DFT results

| Formula | Space group | Case | Functional | Remark | Result |
|---|---|---|---|---|---|
| monoclinic Mn2CaCs2Te4 | C2/m | - | r2SCAN meta-GGA | - | lattice parameter a 17.23 Å; lattice parameter b 4.565 Å; unit cell dimension c 9.014 Å; crystallographic density D_x 4.578 g/cm3; nearest-neighbor distance averaged over all atoms 3.018 Å; β (conventional cell) 108.7 ° |
| triclinic Pb4H6Cl10Si4 | P-1 | -3.6% uniaxial strain along [100] | DFT-LDA | doubtful | directionally averaged hole effective mass (harmonic mean) 4.899 m_0 |
| monoclinic Hf3SSe3Te2 | Cm | - | r2SCAN+rVV10 | doubtful: it includes the strain energy of another functional's geometry | ΔE_f -1.4 eV atom⁻¹ |
| orthorhombic Cu6Co3TiZr2 | Cmmm | - | HSE06 hybrid DFT | doubtful: it includes the strain energy of another functional's geometry | ΔE_f 0.0 eV atom⁻¹ |
| tetragonal PdTa | P4/nmm | - | r2SCAN meta-GGA | - | lattice parameter a 3.291 Å; unit cell dimension c 6.073 Å; crystallographic density D_x 14.51 g/cm3; nearest-neighbor distance averaged over all atoms 2.699 Å; shortest Pd–neighbor distance in the first coordination shell 2.699 Å; longest center-to-vertex distance in the Pd coordination polyhedron 3.291 Å |
| monoclinic ordered WSe0.25Te1.75 | Pm | - | HSE06@PBE | - | calculated smallest valence-to-conduction band gap at the same k-point 1.202 eV |
| CaNiSi2 | Cmcm | - | HSE06 hybrid DFT | - | softest optical mode frequency at q = 0 (negative if unstable) 116.8 cm⁻¹ |
| SnGeSi4 | Cm | - | DFT (PBEsol) | doubtful: the gap is so narrow that the bands may be inverted | directionally averaged hole effective mass (harmonic mean) 0.159 m_0 |
| Ba3Cr2O8 | R-3m | +2.25% biaxial strain in the (10-10) plane | r2SCAN meta-GGA | - | strain along the (10-10) plane normal -2.167 % |
| rhombohedral Ga3In3PAs5 | R3 | -0.5% uniaxial strain along [0001] | r2SCAN meta-GGA | - | energy difference ΔE with respect to the unstrained lattice 0.345 meV/atom; uniaxial stress σ (positive in tension) -0.737 GPa |
| Mn7In2O6 | C2/m | - | vdW-DF-C09 | doubtful: it includes the strain energy of another functional's geometry | ΔE_f -1.0 eV atom⁻¹ |
| rhombohedral Sr2TeBr2 | R-3m | - | MACE-MPA-0+D3(BJ) (machine-learned potential) | - | C44 5.05 GPa; Poisson's ratio (Voigt–Reuss–Hill average) 0.285 |
| C8H8N2O2 | C2/c | at 3 GPa | rVV10 | - | softest optical mode frequency at q = 0 (negative if unstable) 91.27 cm⁻¹ |
| tetragonal AuRhNb | I4mm | - | revTPSS | doubtful: it includes the strain energy of another functional's geometry | ΔE_f -0.3 eV atom⁻¹ |
| tetragonal RhZr8 | I4/mmm | - | rVV10 | - | average volume per atom 22 Å3/atom |
| trigonal Bi2MnCa3O9 | P-3m1 | - | HSE06 hybrid DFT | - | average volume per atom 14 Å3/atom |